When AuCoSn₂ [R3, #146] is calculated with LAK (remark: doubtful: it includes the strain energy of another functional's geometry), the formation energy is 0.21 eV/atom. When ordered CdTe₀.₇₅Se₀.₂₅ [R3m, #160] is calculated with PET-OMat-S (machine-learned potential), the formation energy is -0.32 eV/atom. When AlBP₂ [P-3m1, #164] is calculated with rVV10, the formation energy is 0.15 eV/atom. We ran PBE on MnFeCo₆ [Fm-3m, #225] and found that its formation energy is 0.05 eV/atom. When VHf₇Si₈ [Pmmm, #47] is calculated with r²SCAN, the formation energy is -0.40 eV/atom. We ran r²SCAN on PdCoOTe [R3m, #160] (remark: doubtful: it includes the strain energy of another functional's geometry) and found that its formation energy is -0.32 eV/atom. We ran PET-OMat-S (machine-learned potential) on AgMo₃ [R-3m, #166] and found that its formation energy is 0.57 eV/atom. We ran PBE on rock-salt ZrN [Fm-3m] and found that its formation energy is -1.77 eV/atom. Experimentally, it has a formation enthalpy of -368.2 kJ/mol (cubic, 298 K). When IrCo [R-3m] is calculated with r²SCAN (remark: not the ground state; doubtful: it includes the strain energy of another functional's geometry), the formation energy is 0.03 eV/atom. We ran MS2 on Co2CO [P-6m2] (remark: doubtful: it includes the strain energy of another functional's geometry) and found that its formation energy is -0.21 eV/atom. We ran RPBE on wolframite-type scandium orthotantalate (remark: doubtful: it includes the strain energy of another functional's geometry) and found that its formation energy is -3.17 eV/atom. We ran PBEsol on Ga₅SbP₆ [P3m1, #156] and found that its formation energy is -0.22 eV/atom.